Relaxed structures from a DFT study of Fe on Hf's site in HfSiO4 (I41/amd)

They can include metastable forms and reference structures, such as a clean host or a free molecule. Learned potentials proposed many of the starting structures, and made any amorphous part.

A periodic cell (FeHf29O120Si30, net moment 6 μB), relaxed in HSE06:
180
Lattice="9.8859 3.2953 8.9375 3.2953 -9.8859 -8.9375 -3.2953 9.8859 -8.9375" pbc="T T T"
O 0.009 1.197 -15.981
O 1.208 -3.295 -14.486
O 1.213 0.002 -13.828
Hf 3.298 0.006 -13.418
Si -0.031 3.305 -13.399
O 3.295 -2.072 -13.026
O 3.272 2.096 -13.005
O 0.011 2.086 -12.335
O -0.024 4.518 -12.328
Si 3.295 -3.283 -11.952
Hf 0.001 -0.006 -11.919
Si 3.287 3.301 -11.917
O 2.083 -0.003 -11.513
O 4.505 0.003 -11.515
O -2.087 6.592 -11.491
O 2.078 -3.278 -10.894
O 4.514 -3.279 -10.897
O 2.076 3.303 -10.84
O 4.503 3.289 -10.845
Si 3.296 -6.506 -10.393
Si 3.294 -0.013 -10.434
Hf -0.01 3.292 -10.421
Hf 6.587 3.295 -10.428
O 6.586 -1.205 -10.02
O -0.001 1.211 -10.017
O 6.589 1.216 -10.013
O -0.003 5.378 -10.005
O 3.295 -7.77 -9.359
O 3.297 -1.224 -9.355
O 3.292 1.199 -9.355
O 3.292 -5.318 -9.27
O 3.305 5.372 -9.343
Fe 3.308 -3.206 -9.157
Si 0.004 -0.001 -8.94
Si 6.586 0.001 -8.939
Hf 3.29 3.283 -8.934
Si -0.001 6.591 -8.93
O 5.32 -3.298 -8.558
O 1.294 -3.323 -8.54
O 1.204 3.288 -8.526
O 5.377 3.291 -8.526
O 7.806 3.3 -8.522
O 5.381 -6.612 -7.856
O 1.214 0.002 -7.862
O 5.374 0.001 -7.862
O 7.798 -0.002 -7.861
O -1.217 6.592 -7.861
O 1.214 6.59 -7.861
Hf 3.287 -6.657 -7.476
Si 6.52 -3.291 -7.467
Hf 3.294 -0.035 -7.461
Si -0.009 3.29 -7.448
Si 6.589 3.293 -7.448
Hf 3.297 6.584 -7.443
O 3.288 -2.134 -7.034
O 3.291 2.063 -7.036
O 9.884 2.077 -7.041
O 3.289 4.493 -7.033
O 3.442 -4.635 -6.76
O 6.553 -4.5 -6.376
O 6.555 -2.084 -6.374
O -0.003 2.08 -6.37
O 6.588 2.08 -6.373
O -0.004 4.505 -6.378
O 6.585 4.505 -6.371
O 0.004 8.681 -6.386
Hf 6.605 -6.577 -5.964
Hf 0.004 -0.003 -5.96
Hf 6.588 -0.004 -5.958
Si 3.29 3.277 -5.959
Si 9.885 3.281 -5.96
Hf -0.002 6.594 -5.969
Hf 6.581 6.59 -5.955
Si 3.311 -3.222 -5.886
O 4.481 -6.536 -5.553
O 2.085 -0.016 -5.543
O 4.506 -0.02 -5.543
O 8.671 -0.005 -5.547
O 8.654 6.548 -5.541
O 2.083 6.59 -5.549
O 4.504 6.59 -5.546
O 8.675 -3.296 -4.883
O 2.079 3.285 -4.878
O 4.504 3.286 -4.883
O 8.671 3.297 -4.888
O 2.087 9.895 -4.891
O 2.086 -3.267 -4.847
O 4.519 -3.251 -4.828
Hf 6.609 -3.288 -4.463
Si 3.295 0 -4.465
Si 9.883 -0.001 -4.468
Hf 0.001 3.304 -4.461
Hf 6.585 3.295 -4.469
Si 3.292 6.592 -4.467
O 6.591 -5.371 -4.056
O 6.595 1.211 -4.053
O -0.001 5.387 -4.084
O 6.584 7.804 -4.052
O 6.608 -1.212 -4.049
O 0.004 1.224 -4.046
O 6.572 5.378 -4.05
O 9.892 -5.375 -3.392
O 3.297 -1.206 -3.379
O 9.884 -1.214 -3.394
O 3.294 1.216 -3.393
O 9.88 1.217 -3.4
O 3.297 5.378 -3.395
O 3.298 7.81 -3.4
Hf 9.894 -3.29 -2.972
Si 0.001 0.007 -2.978
Si 6.607 0.002 -2.972
Hf 3.292 3.304 -2.975
Si 6.575 6.591 -2.973
Hf 3.294 9.884 -2.981
Hf 3.295 -3.287 -2.941
O 7.81 -3.299 -2.562
O 5.377 3.293 -2.565
O 7.803 3.3 -2.568
O 5.375 9.889 -2.566
O 5.384 -3.299 -2.546
O 11.974 -3.241 -2.545
O 1.21 3.352 -2.544
O 1.214 0.002 -1.9
O 5.391 -0.002 -1.899
O 7.818 0.003 -1.892
O 5.367 6.595 -1.892
O 7.794 6.588 -1.902
Si 6.601 -3.3 -1.48
Hf 3.308 0.008 -1.488
Hf 9.92 -0.004 -1.476
Si 6.591 3.296 -1.491
Hf 3.267 6.592 -1.477
Si 6.582 9.885 -1.486
O 9.888 -4.51 -1.073
O 3.296 -2.08 -1.065
O 9.882 -2.088 -1.075
O 3.298 2.085 -1.077
O 9.895 2.084 -1.079
O 3.3 4.506 -1.073
O 6.605 -2.086 -0.406
O 6.599 2.084 -0.414
O 6.586 4.507 -0.413
O 6.58 8.674 -0.409
O 6.585 11.1 -0.413
Si 9.885 -3.297 0.002
Hf 0.003 -0.004 -0.015
Hf 6.621 -0.001 0.003
Si 3.296 3.295 0.002
Hf 6.565 6.59 0.004
O 2.088 0.01 0.408
O 4.521 0.01 0.411
O 8.725 0.001 0.419
O 4.47 6.595 0.421
O 8.662 6.586 0.413
O 8.676 -3.296 1.082
O 11.098 -3.303 1.078
O 4.51 3.3 1.079
O 8.677 3.294 1.074
Si 3.304 0.01 1.482
Si 9.967 -0.002 1.475
Hf 6.597 3.295 1.486
Hf 6.584 9.881 1.492
O 6.604 -1.212 1.901
O 6.605 1.213 1.899
O 6.585 5.376 1.904
O 6.587 7.799 1.904
O 9.937 -1.211 2.567
O 3.295 1.222 2.562
O 9.925 1.21 2.561
Si 6.6 0.001 2.975
Si 6.593 6.588 2.981
O 5.38 3.299 3.394
O 7.806 3.296 3.391
O 7.811 0.003 4.05
O 7.805 6.586 4.059
Hf 9.883 0.004 4.469
Si 6.595 3.298 4.47
O 9.881 2.089 4.884
O 6.592 2.085 5.544
O 8.676 3.3 7.038

A periodic cell (FeHf29O120Si30, charge -1, net moment 5 μB), relaxed in HSE06:
180
Lattice="9.8859 3.2953 8.9375 3.2953 -9.8859 -8.9375 -3.2953 9.8859 -8.9375" pbc="T T T"
O 0.002 1.225 -15.982
Si 0.001 0.017 -14.901
O 1.207 -3.293 -14.486
O 1.214 0.011 -13.824
Hf 3.298 -0.01 -13.404
Si -0.002 3.291 -13.407
O 3.296 -2.087 -13.01
O 3.298 2.075 -12.99
O -0.003 2.081 -12.325
O -0.003 4.503 -12.327
Si 3.295 -3.296 -11.913
Hf 0.004 -0.005 -11.917
Si 3.293 3.286 -11.915
O 2.085 -0.026 -11.504
O 4.507 -0.025 -11.504
O -2.083 6.595 -11.497
O 2.058 -3.296 -10.891
O 4.532 -3.296 -10.891
O 2.08 3.286 -10.839
O 4.506 3.286 -10.839
Si 3.294 -6.535 -10.417
Si 3.296 -0.056 -10.417
Hf -0.01 3.294 -10.428
Hf 6.59 3.295 -10.427
O 6.596 -1.206 -10.018
O -0.003 1.214 -10.012
O 6.59 1.215 -10.013
O -0.003 5.377 -10.012
O 3.295 -7.774 -9.362
O 3.295 1.182 -9.362
O 3.294 -5.336 -9.333
O 3.296 -1.256 -9.333
O 3.295 5.364 -9.349
Hf 3.3 -9.858 -8.937
Fe 3.295 -3.296 -8.938
Si 6.591 0.001 -8.938
Hf 3.29 3.267 -8.937
Si 0 6.59 -8.938
O 1.255 -3.295 -8.542
O 5.335 -3.296 -8.542
O 1.203 3.289 -8.526
O 5.378 3.29 -8.524
O 7.803 3.3 -8.524
O 5.385 -6.596 -7.858
O 1.205 0.005 -7.858
O 5.384 0.005 -7.858
O 7.805 0.002 -7.863
O -1.214 6.593 -7.863
O 1.213 6.588 -7.863
Hf 3.295 -6.541 -7.462
Si 6.535 -3.297 -7.458
Hf 3.295 -0.05 -7.462
Si -0.012 3.292 -7.451
Si 6.59 3.295 -7.447
Hf 3.296 6.58 -7.447
O 3.295 -4.533 -6.984
O 3.295 -2.058 -6.984
O 3.292 2.069 -7.044
O 9.888 2.094 -7.035
O 3.293 4.496 -7.035
O 6.566 -4.508 -6.371
O 6.565 -2.086 -6.371
O -0.01 2.083 -6.373
O 6.595 2.083 -6.371
O -0.005 4.507 -6.379
O 6.586 4.507 -6.371
O 0.005 8.673 -6.379
Hf 6.584 -6.591 -5.958
Si 3.295 -3.296 -5.963
Hf 0.006 0 -5.958
Hf 6.586 -0.005 -5.958
Si 3.293 3.277 -5.964
Hf 0 6.59 -5.954
Hf 6.595 6.595 -5.958
O 4.512 -6.602 -5.535
O 2.078 0.011 -5.535
O 4.515 0.01 -5.535
O 8.672 0.002 -5.55
O 2.088 6.587 -5.549
O 4.509 6.588 -5.55
O 8.666 6.58 -5.535
O 2.087 -3.295 -4.865
O 4.504 -3.296 -4.865
O 8.666 -3.298 -4.886
O 2.081 3.284 -4.886
O 4.507 3.282 -4.887
O 8.674 3.308 -4.887
O 2.088 9.886 -4.887
Hf 6.581 -3.298 -4.471
Si 3.297 0.004 -4.469
Si 9.882 0.001 -4.469
Hf -0.003 3.305 -4.467
Hf 6.59 3.295 -4.469
Si 3.299 6.588 -4.469
O 6.591 -5.384 -4.051
O 6.601 -1.215 -4.051
O -0.003 1.22 -4.052
O 6.603 1.211 -4.051
O -0.001 5.382 -4.072
O 6.578 5.378 -4.051
O 6.58 7.805 -4.051
O 9.886 -5.378 -3.393
O 3.298 -1.208 -3.389
O 9.874 -1.217 -3.403
O 3.297 1.214 -3.388
O 9.875 1.219 -3.403
O 3.306 5.371 -3.403
O 3.306 7.807 -3.403
Hf 3.295 -3.296 -2.984
Hf 9.886 -3.289 -2.98
Si 0.002 0.008 -2.977
Si 6.608 -0.002 -2.974
Hf 3.291 3.299 -2.979
Si 6.573 6.592 -2.974
Hf 3.295 9.879 -2.98
O 5.378 -3.3 -2.559
O 7.803 -3.306 -2.565
O 11.969 -3.271 -2.567
O 1.209 3.32 -2.567
O 5.378 3.29 -2.567
O 7.803 3.3 -2.567
O 5.378 9.896 -2.565
O 1.215 0.009 -1.902
O 5.39 -0.003 -1.903
O 7.816 -0.003 -1.894
O 5.365 6.593 -1.894
O 7.791 6.593 -1.903
Si 6.593 -3.307 -1.486
Hf 3.305 0.001 -1.491
Hf 9.935 0 -1.476
Si 6.59 3.295 -1.491
Hf 3.246 6.59 -1.476
Si 6.588 9.897 -1.486
O 9.886 -4.512 -1.076
O 3.298 -2.082 -1.074
O 9.88 -2.09 -1.08
O 3.297 2.081 -1.075
O 9.88 2.089 -1.079
O 3.3 4.501 -1.079
O 6.596 -2.092 -0.412
O 6.595 2.082 -0.414
O 6.586 4.508 -0.414
O 6.585 8.682 -0.412
O 6.59 11.111 -0.412
Si 9.885 -3.297 -0.001
Hf 6.618 -0.005 -0.001
Si 3.297 3.295 0
Si 9.884 3.295 0
Hf 6.562 6.595 -0.001
O 2.092 0.005 0.411
O 4.521 0 0.412
O 8.703 0 0.424
O 4.478 6.59 0.424
O 8.66 6.59 0.412
O 8.672 -3.298 1.074
O 11.092 -3.301 1.079
O 4.511 3.295 1.075
O 8.67 3.295 1.075
Si 3.306 0.002 1.486
Si 9.941 0.001 1.48
Hf 6.59 3.295 1.489
Hf 6.589 9.896 1.491
O 6.6 -1.216 1.901
O 6.599 1.211 1.901
O 6.582 5.379 1.901
O 6.581 7.806 1.901
O 9.911 -1.21 2.566
O 3.305 1.212 2.564
O 9.91 1.212 2.567
Si 6.599 -0.002 2.977
Si 6.582 6.592 2.977
O 5.378 3.295 3.393
O 7.803 3.295 3.393
O 7.81 0.003 4.052
O 7.797 6.59 4.051
Hf 9.895 0.002 4.466
Si 6.59 3.295 4.469
O 9.885 2.088 4.887
O 6.59 2.082 5.544
O 8.674 3.304 7.036

A periodic cell (FeHf29O120Si30, charge -2, net moment 4 μB), relaxed in HSE06:
180
Lattice="9.8859 3.2953 8.9375 3.2953 -9.8859 -8.9375 -3.2953 9.8859 -8.9375" pbc="T T T"
O 0 1.224 -15.985
Si -0.001 0.021 -14.903
O 1.206 -3.292 -14.484
O 1.212 0.012 -13.827
Hf 3.295 -0.009 -13.403
Si -0.003 3.288 -13.409
O 3.295 -2.084 -13.025
O 3.303 2.082 -12.988
O -0.001 2.081 -12.321
O -0.004 4.501 -12.328
Si 3.295 -3.296 -11.922
Hf 0.005 -0.006 -11.918
Si 3.295 3.295 -11.915
O 2.086 -0.001 -11.513
O 4.505 -0.003 -11.512
O -2.083 6.593 -11.491
O 2.024 -3.295 -10.958
O 4.566 -3.297 -10.958
O 2.079 3.306 -10.845
O 4.511 3.308 -10.844
Si 3.295 -6.583 -10.418
Si 3.295 -0.009 -10.418
Hf -0.006 3.294 -10.432
Hf 6.59 3.295 -10.429
O 6.605 -1.199 -10.023
O 0 1.218 -10.008
O 6.587 1.219 -10.011
O -0.004 5.376 -10.011
O 3.295 -7.839 -9.387
O 3.296 1.248 -9.387
O 3.296 -5.422 -9.322
O 3.294 -1.17 -9.322
O 3.297 5.374 -9.346
Hf 3.297 -9.872 -8.933
Fe 3.295 -3.296 -8.937
Si 6.592 0.002 -8.938
Hf 3.293 3.281 -8.933
Si 0 6.59 -8.937
O 1.169 -3.296 -8.553
O 5.421 -3.295 -8.553
O 1.208 3.295 -8.526
O 5.379 3.296 -8.523
O 7.801 3.293 -8.523
O 5.392 -6.606 -7.852
O 1.198 0.015 -7.852
O 5.392 0.015 -7.852
O 7.809 -0.001 -7.867
O -1.214 6.594 -7.864
O 1.214 6.587 -7.864
Hf 3.294 -6.526 -7.476
Si 6.582 -3.296 -7.457
Hf 3.296 -0.065 -7.476
Si -0.006 3.292 -7.452
Si 6.59 3.295 -7.446
Hf 3.296 6.585 -7.443
O 3.294 2.071 -7.048
O 9.885 2.09 -7.028
O 3.296 4.5 -7.028
O 3.294 -4.567 -6.917
O 3.296 -2.025 -6.917
O 6.588 -4.506 -6.363
O 6.59 -2.086 -6.362
O -0.011 2.083 -6.372
O 6.601 2.084 -6.37
O -0.003 4.508 -6.384
O 6.58 4.506 -6.37
O 0.002 8.673 -6.384
Hf 6.58 -6.588 -5.957
Si 3.295 -3.296 -5.953
Hf 0.01 -0.004 -5.957
Hf 6.584 -0.006 -5.957
Si 3.296 3.273 -5.965
Hf 0 6.59 -5.951
Hf 6.596 6.595 -5.957
O 8.672 0 -5.554
O 4.509 6.59 -5.554
O 4.518 -6.618 -5.525
O 2.072 0.027 -5.525
O 4.523 0.028 -5.524
O 2.089 6.586 -5.547
O 8.657 6.562 -5.524
O 2.083 -3.296 -4.85
O 4.507 -3.296 -4.85
O 8.673 -3.304 -4.887
O 2.083 3.283 -4.89
O 4.509 3.274 -4.888
O 8.671 3.315 -4.888
O 2.082 9.886 -4.885
Hf 6.582 -3.296 -4.472
Si 3.298 0.007 -4.471
Si 9.878 0.002 -4.466
Hf 0 3.304 -4.465
Hf 6.59 3.295 -4.469
Si 3.302 6.588 -4.466
O 6.591 -5.378 -4.053
O -0.009 1.212 -4.051
O 0 5.379 -4.087
O 6.603 -1.213 -4.048
O 6.611 1.214 -4.049
O 6.57 5.376 -4.049
O 6.578 7.803 -4.048
O 9.89 -5.378 -3.394
O 3.299 -1.206 -3.391
O 9.858 -1.223 -3.412
O 3.296 1.214 -3.384
O 9.858 1.228 -3.413
O 3.323 5.362 -3.413
O 3.322 7.813 -3.412
Hf 3.295 -3.296 -2.987
Hf 9.889 -3.286 -2.981
Si 0 -0.001 -2.978
Si 6.612 0.001 -2.972
Hf 3.29 3.301 -2.98
Si 6.569 6.589 -2.972
Hf 3.292 9.875 -2.981
O 5.377 -3.298 -2.554
O 7.802 -3.307 -2.565
O 11.971 -3.293 -2.574
O 1.209 3.296 -2.575
O 5.379 3.285 -2.567
O 7.802 3.305 -2.567
O 5.379 9.896 -2.565
O 1.216 -0.011 -1.907
O 5.385 0 -1.909
O 7.814 -0.001 -1.89
O 5.366 6.591 -1.89
O 7.795 6.589 -1.909
Si 6.594 -3.301 -1.486
Hf 3.3 0.001 -1.495
Hf 9.95 0 -1.461
Si 6.59 3.295 -1.491
Hf 3.23 6.59 -1.461
Si 6.587 9.891 -1.486
O 9.889 -4.515 -1.074
O 3.298 -2.082 -1.073
O 9.871 -2.097 -1.086
O 3.295 2.076 -1.071
O 9.871 2.097 -1.085
O 3.31 4.493 -1.085
O 6.59 -2.088 -0.412
O 6.589 2.084 -0.415
O 6.592 4.506 -0.415
O 6.591 8.677 -0.412
O 6.588 11.102 -0.409
Si 9.884 -3.298 -0.001
Hf 6.605 -0.003 -0.005
Si 3.297 3.293 0.001
Si 9.883 3.296 0.001
Hf 6.576 6.592 -0.005
O 2.087 -0.001 0.412
O 4.511 0.002 0.409
O 8.638 0 0.45
O 4.543 6.59 0.45
O 8.67 6.588 0.409
O 8.667 -3.296 1.071
O 11.084 -3.311 1.085
O 4.514 3.298 1.074
O 8.667 3.291 1.074
Si 3.301 0.003 1.486
Si 9.894 0 1.481
Hf 6.59 3.295 1.491
Hf 6.589 9.891 1.495
O 6.58 -1.217 1.908
O 6.578 1.215 1.907
O 6.603 5.374 1.907
O 6.601 7.806 1.908
O 9.886 -1.21 2.575
O 3.306 1.211 2.565
O 9.888 1.21 2.574
Si 6.59 0 2.978
Si 6.591 6.59 2.978
O 5.377 3.299 3.394
O 7.803 3.291 3.394
O 7.803 0.008 4.051
O 7.803 6.59 4.053
Hf 9.894 0 4.465
Si 6.59 3.295 4.469
O 9.885 2.082 4.885
O 6.586 2.082 5.544
O 8.67 3.282 7.031

A periodic cell (FeHf29O120Si30, net moment 6 μB), relaxed in DD-r2SCAN (26.9% exact exchange):
180
Lattice="9.8282 3.2761 8.9057 3.2761 -9.8282 -8.9057 -3.2761 9.8282 -8.9057" pbc="T T T"
O 0.007 1.185 -15.923
O 1.202 -3.278 -14.431
O 1.207 0 -13.784
Hf 3.278 0.006 -13.371
Si -0.02 3.281 -13.354
O 3.275 -2.058 -12.977
O 3.257 2.08 -12.953
O 0.009 2.071 -12.293
O -0.02 4.492 -12.293
Si 3.275 -3.264 -11.911
Hf 0.001 -0.006 -11.876
Si 3.268 3.28 -11.875
O 2.069 -0.002 -11.47
O 4.48 0.003 -11.471
O -2.073 6.551 -11.447
O 2.065 -3.26 -10.86
O 4.489 -3.261 -10.863
O 2.062 3.282 -10.806
O 4.478 3.271 -10.81
Si 3.277 -6.462 -10.353
Si 3.274 -0.012 -10.398
Hf -0.011 3.271 -10.386
Hf 6.548 3.275 -10.391
O 6.546 -1.201 -9.981
O -0.003 1.205 -9.977
O 6.551 1.21 -9.974
O -0.003 5.344 -9.967
O 3.276 -7.725 -9.329
O 3.277 -1.217 -9.329
O 3.273 1.195 -9.327
O 3.285 5.339 -9.315
O 3.274 -5.282 -9.235
Fe 3.288 -3.185 -9.128
Si 0.002 -0.002 -8.908
Si 6.547 0.001 -8.908
Hf 3.27 3.264 -8.904
Si -0.001 6.551 -8.899
O 1.297 -3.307 -8.502
O 5.278 -3.281 -8.521
O 1.197 3.269 -8.492
O 5.344 3.272 -8.492
O 7.762 3.28 -8.489
O 5.347 -6.573 -7.835
O 1.207 0.003 -7.838
O 5.341 0.002 -7.839
O 7.754 -0.003 -7.838
O -1.211 6.551 -7.839
O 1.209 6.55 -7.838
Hf 3.27 -6.629 -7.447
Si 6.476 -3.273 -7.442
Hf 3.274 -0.032 -7.438
Si -0.011 3.27 -7.423
Si 6.551 3.274 -7.423
Hf 3.279 6.545 -7.418
O 3.268 -2.114 -7.017
O 3.27 2.051 -7.007
O 9.827 2.059 -7.012
O 3.27 4.47 -7.004
O 3.403 -4.594 -6.739
O 6.509 -4.477 -6.358
O 6.514 -2.071 -6.357
O -0.005 2.066 -6.351
O 6.55 2.066 -6.355
O -0.005 4.48 -6.36
O 6.549 4.481 -6.353
O 0.004 8.627 -6.369
Hf 6.559 -6.541 -5.942
Si 3.287 -3.177 -5.863
Hf 0.003 -0.002 -5.94
Hf 6.549 -0.004 -5.938
Si 3.27 3.259 -5.938
Si 9.827 3.257 -5.939
Hf -0.002 6.555 -5.949
Hf 6.545 6.552 -5.934
O 4.46 -6.509 -5.533
O 2.07 -0.016 -5.519
O 4.481 -0.02 -5.52
O 8.618 -0.006 -5.524
O 8.608 6.513 -5.52
O 2.07 6.552 -5.526
O 4.481 6.552 -5.523
O 8.621 -3.278 -4.871
O 2.065 3.266 -4.864
O 4.479 3.267 -4.871
O 8.619 3.276 -4.876
O 2.074 9.836 -4.879
O 2.07 -3.237 -4.834
O 4.491 -3.233 -4.821
Si 9.825 -0.002 -4.453
Hf 6.546 3.275 -4.454
Si 3.274 6.554 -4.453
Hf 6.569 -3.27 -4.449
Si 3.276 0.002 -4.449
Hf 0 3.286 -4.445
O -0.001 5.354 -4.067
O 6.55 -5.339 -4.038
O 6.569 -1.208 -4.031
O 0.004 1.219 -4.028
O 6.557 1.205 -4.035
O 6.536 5.345 -4.033
O 6.546 7.76 -4.034
O 9.834 -5.343 -3.384
O 3.279 -1.201 -3.372
O 9.826 -1.209 -3.386
O 3.275 1.211 -3.385
O 9.822 1.21 -3.393
O 3.278 5.345 -3.388
O 3.279 7.766 -3.393
Hf 9.837 -3.271 -2.961
Si 0.001 0.008 -2.968
Si 6.569 0.001 -2.963
Hf 3.272 3.285 -2.965
Si 6.537 6.553 -2.963
Hf 3.273 9.827 -2.971
Hf 3.276 -3.27 -2.931
O 5.344 3.273 -2.553
O 7.759 3.28 -2.555
O 5.341 9.831 -2.554
O 5.351 -3.28 -2.536
O 7.766 -3.281 -2.55
O 11.903 -3.219 -2.53
O 1.204 3.336 -2.528
O 1.209 0.002 -1.899
O 5.359 -0.003 -1.897
O 7.775 0.002 -1.891
O 7.749 6.55 -1.9
O 5.332 6.556 -1.891
Si 6.562 -3.281 -1.476
Hf 3.29 0.008 -1.484
Hf 9.863 -0.005 -1.473
Si 6.552 3.276 -1.486
Hf 3.247 6.553 -1.474
Si 6.544 9.826 -1.482
O 9.831 -4.486 -1.066
O 3.277 -2.067 -1.059
O 9.825 -2.074 -1.067
O 3.279 2.071 -1.07
O 9.838 2.069 -1.071
O 3.281 4.482 -1.066
O 6.567 -2.073 -0.41
O 6.559 2.069 -0.417
O 6.546 4.482 -0.416
O 6.541 8.62 -0.412
O 6.546 11.036 -0.417
Si 9.829 -3.278 0.002
Hf 0.003 -0.006 -0.017
Hf 6.585 -0.002 0.003
Si 3.277 3.276 0.001
Hf 6.525 6.55 0.004
O 2.074 0.009 0.409
O 4.497 0.009 0.412
O 8.677 0 0.421
O 8.608 6.547 0.415
O 4.44 6.556 0.422
O 8.625 -3.277 1.074
O 11.037 -3.285 1.07
O 4.483 3.28 1.071
O 8.623 3.274 1.066
Si 3.285 0.009 1.475
Si 9.913 -0.003 1.468
Hf 6.557 3.275 1.481
Hf 6.546 9.821 1.486
O 6.567 -1.207 1.897
O 6.567 1.207 1.895
O 6.546 5.342 1.9
O 6.547 7.754 1.901
O 3.276 1.215 2.548
O 9.868 1.204 2.547
O 9.881 -1.205 2.554
Si 6.561 0.001 2.963
Si 6.553 6.548 2.97
O 5.346 3.28 3.386
O 7.761 3.276 3.383
O 7.767 0.003 4.031
O 7.76 6.547 4.041
Hf 9.823 0.004 4.453
Si 6.555 3.279 4.453
O 9.822 2.075 4.87
O 6.554 2.071 5.52
O 8.624 3.281 7.009

A periodic cell (FeHf29O120Si30, charge -1, net moment 5 μB), relaxed in DD-r2SCAN (26.9% exact exchange):
180
Lattice="9.8282 3.2761 8.9057 3.2761 -9.8282 -8.9057 -3.2761 9.8282 -8.9057" pbc="T T T"
O 0.002 1.221 -15.921
Si 0.001 0.019 -14.848
O 1.201 -3.273 -14.43
O 1.209 0.011 -13.778
Hf 3.278 -0.01 -13.356
Si -0.003 3.272 -13.358
O 3.276 -2.073 -12.96
O 3.279 2.061 -12.939
O -0.003 2.067 -12.284
O -0.004 4.478 -12.286
Si 3.275 -3.276 -11.871
Hf 0.004 -0.004 -11.874
Si 3.273 3.267 -11.871
O 2.071 -0.027 -11.458
O 4.482 -0.027 -11.458
O -2.07 6.557 -11.451
O 2.045 -3.276 -10.857
O 4.506 -3.276 -10.857
O 2.065 3.266 -10.804
O 4.481 3.267 -10.803
Si 3.274 -6.493 -10.379
Si 3.277 -0.06 -10.379
Hf -0.011 3.275 -10.391
Hf 6.552 3.276 -10.389
O 6.557 -1.201 -9.977
O -0.003 1.208 -9.972
O 6.551 1.21 -9.973
O -0.003 5.344 -9.972
O 3.276 -7.726 -9.332
O 3.275 -5.297 -9.304
O 3.276 -1.256 -9.304
O 3.275 1.174 -9.332
O 3.276 5.331 -9.32
Hf 3.28 -9.799 -8.905
Fe 3.276 -3.276 -8.905
Si 6.552 0.001 -8.906
Hf 3.271 3.246 -8.905
Si -0.001 6.552 -8.905
O 1.255 -3.275 -8.507
O 5.296 -3.277 -8.507
O 1.197 3.27 -8.492
O 5.344 3.271 -8.489
O 7.759 3.281 -8.489
O 5.351 -6.558 -7.833
O 1.2 0.005 -7.833
O 5.35 0.005 -7.834
O 7.76 0.002 -7.839
O 1.208 6.549 -7.839
O -1.209 6.555 -7.839
Hf 3.275 -6.503 -7.434
Si 6.492 -3.277 -7.432
Hf 3.276 -0.05 -7.434
Si -0.013 3.273 -7.425
Si 6.552 3.276 -7.42
Hf 3.277 6.541 -7.42
O 3.275 -4.507 -6.954
O 3.276 -2.046 -6.954
O 3.273 2.055 -7.015
O 9.83 2.082 -7.006
O 3.273 4.47 -7.006
O 6.525 -4.483 -6.352
O 6.524 -2.072 -6.353
O -0.011 2.069 -6.354
O 6.557 2.069 -6.352
O -0.006 4.483 -6.36
O 6.546 4.483 -6.352
O 0.005 8.621 -6.36
Hf 6.545 -6.552 -5.937
Si 3.275 -3.276 -5.939
Hf 0.006 0 -5.937
Hf 6.547 -0.004 -5.937
Si 3.274 3.257 -5.942
Hf -0.001 6.552 -5.932
Hf 6.556 6.556 -5.937
O 4.487 -6.564 -5.51
O 2.064 0.012 -5.51
O 4.49 0.011 -5.511
O 8.619 0.002 -5.526
O 2.073 6.549 -5.525
O 4.484 6.549 -5.526
O 8.614 6.541 -5.511
O 2.072 -3.276 -4.85
O 4.478 -3.277 -4.85
O 8.613 -3.279 -4.872
O 2.066 3.264 -4.873
O 4.482 3.263 -4.873
O 8.621 3.289 -4.873
O 2.075 9.829 -4.873
Hf 6.542 -3.279 -4.455
Si 3.277 0.004 -4.452
Si 9.824 0.002 -4.453
Hf -0.004 3.286 -4.45
Hf 6.552 3.276 -4.452
Si 3.28 6.55 -4.453
O -0.001 5.349 -4.055
O 6.552 -5.351 -4.032
O 6.563 -1.209 -4.032
O -0.004 1.215 -4.033
O 6.565 1.206 -4.032
O 6.538 5.346 -4.032
O 6.54 7.761 -4.032
O 9.828 -5.345 -3.385
O 3.278 -1.202 -3.38
O 9.816 -1.211 -3.395
O 3.278 1.209 -3.379
O 9.816 1.214 -3.394
O 3.287 5.338 -3.394
O 3.288 7.763 -3.395
Hf 3.275 -3.276 -2.973
Hf 9.828 -3.27 -2.968
Si 0.001 0.009 -2.966
Si 6.57 -0.002 -2.963
Hf 3.271 3.28 -2.968
Si 6.533 6.554 -2.963
Hf 3.276 9.822 -2.968
O 7.759 -3.287 -2.551
O 11.897 -3.25 -2.553
O 1.204 3.303 -2.552
O 5.345 3.271 -2.553
O 7.758 3.281 -2.553
O 5.345 9.839 -2.551
O 5.345 -3.281 -2.545
O 1.21 0.01 -1.898
O 5.357 -0.003 -1.899
O 7.773 -0.003 -1.89
O 5.33 6.555 -1.89
O 7.746 6.555 -1.899
Si 6.554 -3.288 -1.48
Hf 3.286 0.001 -1.485
Hf 9.877 0 -1.471
Si 6.552 3.276 -1.485
Hf 3.226 6.552 -1.471
Si 6.549 9.84 -1.48
O 9.828 -4.487 -1.067
O 3.278 -2.068 -1.066
O 9.822 -2.076 -1.072
O 3.278 2.067 -1.066
O 9.822 2.075 -1.071
O 3.281 4.477 -1.071
O 6.558 -2.079 -0.413
O 6.557 2.069 -0.416
O 6.547 4.483 -0.416
O 6.546 8.631 -0.413
O 6.552 11.05 -0.414
Si 9.828 -3.278 0
Hf 6.581 -0.005 0
Si 3.277 3.276 0.001
Si 9.826 3.276 0.001
Hf 6.522 6.557 0
O 2.078 0.006 0.414
O 4.497 0 0.415
O 8.653 0 0.427
O 4.45 6.552 0.427
O 8.606 6.552 0.415
O 8.619 -3.279 1.067
O 11.029 -3.281 1.072
O 4.486 3.276 1.068
O 8.617 3.276 1.068
Si 3.288 0.003 1.481
Si 9.887 0.001 1.474
Hf 6.552 3.276 1.484
Hf 6.55 9.839 1.486
O 6.562 -1.21 1.899
O 6.561 1.206 1.898
O 6.542 5.346 1.898
O 6.542 7.762 1.899
O 9.855 -1.204 2.553
O 3.286 1.207 2.552
O 9.854 1.207 2.553
Si 6.561 -0.002 2.967
Si 6.543 6.554 2.967
O 5.344 3.276 3.385
O 7.759 3.276 3.385
O 7.767 0.003 4.034
O 7.753 6.552 4.033
Hf 9.837 0.003 4.451
Si 6.552 3.276 4.453
O 9.827 2.075 4.874
O 6.552 2.069 5.521
O 8.622 3.285 7.008
